Density, by material and method

### FeB-type MnB (Pnma)
| source | value | notes |
|---|---|---|
| DFT-PBE | 6.549 g/cm³ | calculated |
| DFT-r2SCAN | 6.56 g/cm³ | calculated |
| DFT-PBEsol | 6.749 g/cm³ | calculated |
| experiment | 6.45 g/cm³ | FeB type, directly measured, not X-ray, direct density measurement |

### KAlP2O7 (P21/c)
| source | value | notes |
|---|---|---|
| r2SCAN+rVV10 | 2.96 g/cm³ | calculated |
| DFT-r2SCAN | 2.91 g/cm³ | calculated |
| experiment | 2.927 g/cm³ | monoclinic, calculated from X-ray cell |
| experiment | 2.923 g/cm³ | monoclinic, experimental density |

### Pd3P (Pnma)
| source | value | notes |
|---|---|---|
| DFT-PBEsol | 10.19 g/cm³ | calculated |
| DFT-PBE | 9.72 g/cm³ | calculated |
| DFT-r2SCAN | 9.92 g/cm³ | calculated |
| experiment | 10.275 g/cm³ | x-ray |

### CaMnSiO4(OH) (P212121)
| source | value | notes |
|---|---|---|
| r2SCAN+U | 3.67 g/cm³ | calculated |
| experiment | 3.63 g/cm³ | mozartite, measured specific gravity |
| experiment | 3.64 g/cm³ | mozartite |
| experiment | 3.68 g/cm³ | mozartite, calculated from unit cell, X-ray density |

### CsAuCl4 (C2/c)
| source | value | notes |
|---|---|---|
| DFT-HSE06 | 3.742 g/cm³ | calculated |
| r2SCAN+rVV10 | 4.34 g/cm³ | calculated |
| rev-vdW-DF2 | 4.17 g/cm³ | calculated |
| experiment | 4.118 g/cm³ | monoclinic |

### Cu(SCN)2 (P-1)
| source | value | notes |
|---|---|---|
| r2SCAN+rVV10 | 2.55 g/cm³ | calculated |
| rev-vdW-DF2 | 2.51 g/cm³ | calculated |
| rVV10 | 2.477 g/cm³ | calculated |
| experiment | 2.356 g/cm³ | - |

### calciolangbeinite (K2Ca2(SO4)3) (P212121)
| source | value | notes |
|---|---|---|
| DFT-r2SCAN | 2.71 g/cm³ | calculated |
| experiment | 2683 kg/m³, or 2.683 g/cm³ | calcium langbeinite, orthorhombic, X-ray |

### CuFe2O4 (Fd-3m)
| source | value | notes |
|---|---|---|
| DFT-PBEsol | 6.082 g/cm³ | calculated |
| experiment | 5.42 g/cm³ | cubic spinel, X-ray density |

### BaSm2Se4 (Pnma)
| source | value | notes |
|---|---|---|
| r2SCAN+rVV10 | 6.01 g/cm³ | calculated |
| experiment | 6.02 g/cm³ | CaFe2O4 type, X-ray density |

### TlNdTe2 (R-3m)
| source | value | notes |
|---|---|---|
| DFT-PBEsol | 7.28 g/cm³ | calculated |
| r2SCAN+rVV10 | 6.99 g/cm³ | calculated |
| DFT-PBE | 6.76 g/cm³ | calculated |
| experiment | 6.9 g/cm³ | α-NaFeO2 type, X-ray density |

### ramsdellite TiO2 (Pnma)
| source | value | notes |
|---|---|---|
| DFT-r2SCAN | 3.9 g/cm³ | calculated |
| DFT-HSE06 | 3.89 g/cm³ | calculated |
| DFT-PBE | 3.761 g/cm³ | calculated |
| experiment | 3.87 g/cm³ | TiO2-R (ramsdellite) |

### famatinite Cu3SbS4
| source | value | notes |
|---|---|---|
| HSEsol | 4.82 g/cm³ | calculated |
| DFT-r2SCAN | 4.72 g/cm³ | calculated |
| DFT-PBEsol | 4.827 g/cm³ | calculated |
| experiment | 4.66 g/cm³ | famatinite, calculated from X-ray cell |
| experiment | 4.52 g/cm³ | famatinite, given as specific gravity |
| experiment | 4.635 g/cm³ | famatinite, 300 K |

### PH4Br (P4/nmm)
| source | value | notes |
|---|---|---|
| HSE06+D3 | 2.432 g/cm³ | calculated |
| r2SCAN+rVV10 | 2.5 g/cm³ | calculated |
| r2SCAN+D4 | 2.48 g/cm³ | calculated |
| experiment | 2.38 g/cm³ | - |
| experiment | 2.37 g/cm³ | tetragonal, powder, X-ray density |
| experiment | 2.292 g/cm³ | 288 K, buoyancy |

### NaMnSi2O6 (C2/c)
| source | value | notes |
|---|---|---|
| DFT-HSE06 | 3.59 g/cm³ | calculated |
| DFT-r2SCAN | 3.6 g/cm³ | calculated |
| DFT-PBE | 3.48 g/cm³ | calculated |
| experiment | 3.51 g/cm³ | clinopyroxene |
| experiment | 3.61 g/cm³ | namansilite (pyroxene) |

### NaAlH4 (I41/a)
| source | value | notes |
|---|---|---|
| DFT-PBE | 1.28 g/cm³ | calculated |
| DFT-PBEsol | 1.38 g/cm³ | calculated |
| DFT-HSE06 | 1.31 g/cm³ | calculated |
| experiment | 1.28 g/cm³ | tetragonal |
| experiment | 1.27 g/cm³ | - |
| experiment | 1.24 g/cm³ | 298 K |
| experiment | 1.251 g/cm³ | - |

### BiFeO3 (R3c)
| source | value | notes |
|---|---|---|
| DFT (LDA) | 8.97 g/cm³ | calculated |
| experiment | 8.33 g/cm³ | rhombohedral R3c, powder, X-ray density, XRD Rietveld |